First-principles data

Crystal; System; Theory; Remark; Mean effective coordination number of Gd; Mean bond length of Gd [Å]; Mean Bader charge of Gd [e]; Shortest distance from Gd to Gd [Å]; Shortest distance from Gd to O vacancy [Å]; Mean change in the bond vectors far from the dopants [Å]
antipolar Pbca ZrO2 (001) slab in vacuum (6 cation layers); both faces clean, 1 O vacancy and 2 substitutional Gd (Zr site, mid-film) per 53 Å² cell, (hkl) in the 10.1 × 5.3 × 5.1 Å setting; r²SCAN+rVV10; "not checked against measurements; the doped film is only metastable"; 7.05; 2.316; 2.12; 4.85; 3.28; 0.14